Crystal & Case & Theory & Remark & Result \\
\hline
clean Ru(0001) & ordered monolayer of the phosphonic acid C12H24F3O3P (R-PO(OH)2 → RPO3H* + ½ H2, R = 12,12,12-trifluorododecyl), packing density 4.54 molecules/nm², 2 per supercell & rev-vdW-DF2 & - & number of gauche bonds in the tails 0 per cell; mean number of bonds to the surface 3 per molecule; mean bond length from the molecule's O to the surface's Ru 2.23 Å \\
clean W(110) & ordered monolayer of the thiol C12H23F3S (R-SH → RS* + ½ H2, R = 12,12,12-trifluorododecyl), packing density 3.54 molecules/nm², 1 per supercell & rev-vdW-DF2 & - & number of gauche bonds in the tails 0 per cell; mean number of bonds to the surface 4 per molecule; mean bond length from the molecule's S to the surface's W 2.63 Å \\
bare Mo(110) & ordered monolayer of the carboxylic acid C13H26O2 (R-COOH → RCOO* + ½ H2, R = dodecyl), 3.58 molecules per nm², 1 per cell & rev-vdW-DF2 & a carboxylate has bent over, and binds through its carbon too & number of gauche bonds in the tails 0 per cell; mean number of bonds to the surface 6 per molecule; mean bond length from the molecule's O to the surface's Mo 2.17 Å; mean bond length from the molecule's C to the surface's Mo 2.40 Å \\
clean Co(0001) & ordered monolayer of the phosphonic acid C11H23O3P (R-PO(OH)2 → RPO3H* + ½ H2, R = undec-10-enyl), packing density 3.17 molecules/nm², 1 per supercell & rev-vdW-DF2 & - & number of gauche bonds in the tails 0 per cell; mean number of bonds to the surface 2 per molecule; mean bond length from the molecule's O to the surface's Co 1.99 Å \\